bare Cu(100), surface Cu atom (bonded to 8 Cu, and to O of the adsorbate; 0.1 Å above the adsorbate-free surface's top heavy atom; one of 2 alike) beside intact adsorbed acetylacetone (enol), coverage 0.99 per nm² / r²SCAN ΔSCF on r²SCAN+rVV10 geometries (remark: its lab check passed, but had no case like this) / Cu 2p3/2 BE (vs. EF, one-point calibration to experiment): 932.36 eV / Cu 2p3/2 binding energy shift relative to the substrate peak: -0.44 eV / initial-state component of the Cu 2p3/2 binding energy shift with respect to the substrate line: -0.58 eV / ΔBE_final(Cu 2p3/2) vs. substrate peak: 0.14 eV